{"compound": "gaseous PH(NH2)", "system": "name: amidohydridophosphorus", "method": "binary-encounter-Bethe (BEB) theory on G0W0 levels//ωB97X-D3(BJ)", "remark": "this method missed its lab check; a structure keeps a stray imaginary mode", "maximum total electron-impact ionization cross section [Å²]": 7.24}
{"compound": "gaseous Ti(CF3)Cl3", "system": "name: trichloro(trifluoromethyl)titanium", "method": "binary-encounter-Bethe (BEB) theory on G0W0 levels//ωB97X-D3(BJ)", "remark": "not checked against measurements", "maximum total electron-impact ionization cross section [Å²]": 17.7, "electron ionization (EI) cross-section peak energy [eV]": 84}
{"compound": "gaseous NbCl4(OtBu)", "system": "name: (tert-butoxo)tetrachloroniobium", "method": "binary-encounter-Bethe (BEB) theory on Hartree-Fock orbitals with an ωB97M-V threshold", "remark": "not checked against measurements", "maximum total electron-impact ionization cross section [Å²]": 26.5, "electron ionization (EI) cross-section peak energy [eV]": 76}
{"compound": "gaseous SbFBr", "system": "name: bromofluoroantimony", "method": "binary-encounter-Bethe (BEB) theory on Hartree-Fock orbitals with an ωB97M-V threshold", "remark": "this method missed its lab check", "maximum total electron-impact ionization cross section [Å²]": 8.77}
{"compound": "gaseous InH2(SMe)", "system": "name: dihydrido(methanethiolato)indium", "method": "binary-encounter-Bethe (BEB) theory on G0W0 levels//ωB97X-D3(BJ)", "remark": "this method missed its lab check", "maximum total electron-impact ionization cross section [Å²]": 12.6}
{"compound": "gaseous PH2(NEtMe)", "system": "name: (ethylmethylamino)phosphine", "method": "binary-encounter-Bethe (BEB) theory on Hartree-Fock orbitals with an ωB97M-V threshold", "remark": "this method missed its lab check", "maximum total electron-impact ionization cross section [Å²]": 14.5}
{"compound": "gaseous SbFCl", "system": "name: chlorofluoroantimony", "method": "binary-encounter-Bethe (BEB) theory on G0W0 levels//ωB97X-D3(BJ)", "remark": "this method missed its lab check", "maximum total electron-impact ionization cross section [Å²]": 8.73}
{"compound": "gaseous In(acac)", "system": "name: (acetylacetonato)indium", "method": "binary-encounter-Bethe (BEB) theory on Hartree-Fock orbitals with an ωB97M-V threshold", "remark": "this method missed its lab check", "maximum total electron-impact ionization cross section [Å²]": 17.9}
{"compound": "gaseous TiCl(NMe2)2", "system": "name: chlorobis(dimethylamido)titanium", "method": "binary-encounter-Bethe (BEB) theory on G0W0 levels//ωB97X-D3(BJ)", "remark": "not checked against measurements", "maximum total electron-impact ionization cross section [Å²]": 24.9, "electron ionization (EI) cross-section peak energy [eV]": 73}
{"compound": "gaseous InCl(NH3)", "system": "name: amminechloroindium", "method": "binary-encounter-Bethe (BEB) theory on G0W0 levels//ωB97X-D3(BJ)", "remark": "this method missed its lab check", "maximum total electron-impact ionization cross section [Å²]": 11.9}
{"compound": "gaseous InOCl", "system": "name: chlorooxoindium", "method": "binary-encounter-Bethe (BEB) theory on Hartree-Fock orbitals with an ωB97M-V threshold", "remark": "this method missed its lab check", "maximum total electron-impact ionization cross section [Å²]": 8.86}
{"compound": "gaseous Ga(OiPr)", "system": "name: isopropoxogallium", "method": "binary-encounter-Bethe (BEB) theory on G0W0 levels//ωB97X-D3(BJ)", "remark": "this method missed its lab check", "maximum total electron-impact ionization cross section [Å²]": 13.8}
{"compound": "gaseous GeMe2(iPr)", "system": "name: isopropyldimethylgermanium", "method": "binary-encounter-Bethe (BEB) theory on G0W0 levels//ωB97X-D3(BJ)", "remark": "this method missed its lab check", "maximum total electron-impact ionization cross section [Å²]": 19.8}
{"compound": "gaseous CF3Br", "system": "name: bromotrifluoromethane", "method": "binary-encounter-Bethe (BEB) theory on Hartree-Fock orbitals with an ωB97M-V threshold", "remark": "this method missed its lab check", "maximum total electron-impact ionization cross section [Å²]": 7.62}
{"compound": "gaseous Ga(OH)2", "system": "name: dihydroxogallium", "method": "binary-encounter-Bethe (BEB) theory on Hartree-Fock orbitals with an ωB97M-V threshold", "remark": "this method missed its lab check", "maximum total electron-impact ionization cross section [Å²]": 6.36}
{"compound": "gaseous NO3", "system": "name: the neutral radical of the nitrato ligand", "method": "binary-encounter-Bethe (BEB) theory on G0W0 levels//ωB97X-D3(BJ)", "remark": "this method missed its lab check", "maximum total electron-impact ionization cross section [Å²]": 5.75}
{"compound": "gaseous BMe3(NH3)", "system": "name: amminetrimethylboron", "method": "binary-encounter-Bethe (BEB) theory on G0W0 levels//ωB97X-D3(BJ)", "remark": "this method missed its lab check", "maximum total electron-impact ionization cross section [Å²]": 16.0}
{"compound": "gaseous Te2", "system": "name: ditellurium", "method": "binary-encounter-Bethe (BEB) theory on G0W0 levels//ωB97X-D3(BJ)", "remark": "this method missed its lab check", "maximum total electron-impact ionization cross section [Å²]": 11.9}
{"compound": "gaseous AlH2(NEt2)", "system": "name: (diethylamido)dihydridoaluminium", "method": "binary-encounter-Bethe (BEB) theory on Hartree-Fock orbitals with an ωB97M-V threshold", "remark": "this method missed its lab check", "maximum total electron-impact ionization cross section [Å²]": 16.6}
{"compound": "gaseous SnHBr3", "system": "name: tribromohydridotin", "method": "binary-encounter-Bethe (BEB) theory on Hartree-Fock orbitals with an ωB97M-V threshold", "remark": "this method missed its lab check", "maximum total electron-impact ionization cross section [Å²]": 15.2}
{"compound": "gaseous Hf(CF3)(NMe2)3", "system": "name: tris(dimethylamido)(trifluoromethyl)hafnium", "method": "binary-encounter-Bethe (BEB) theory on Hartree-Fock orbitals with an ωB97M-V threshold", "remark": "not checked against measurements", "maximum total electron-impact ionization cross section [Å²]": 30.5, "electron ionization (EI) cross-section peak energy [eV]": 84}
{"compound": "gaseous Ti(GeH3)Cl3", "system": "name: trichloro(germyl)titanium", "method": "binary-encounter-Bethe (BEB) theory on G0W0 levels//ωB97X-D3(BJ)", "remark": "not checked against measurements", "maximum total electron-impact ionization cross section [Å²]": 18.3, "electron ionization (EI) cross-section peak energy [eV]": 67}
{"compound": "gaseous Sc(OH)(OiPr)2", "system": "name: hydroxodiisopropoxoscandium", "method": "binary-encounter-Bethe (BEB) theory on Hartree-Fock orbitals with an ωB97M-V threshold", "remark": "not checked against measurements", "maximum total electron-impact ionization cross section [Å²]": 23.8, "electron ionization (EI) cross-section peak energy [eV]": 82}
{"compound": "gaseous SnCl2(PMe3)", "system": "name: dichloro(trimethylphosphine)tin", "method": "binary-encounter-Bethe (BEB) theory on Hartree-Fock orbitals with an ωB97M-V threshold", "remark": "this method missed its lab check", "maximum total electron-impact ionization cross section [Å²]": 22.3}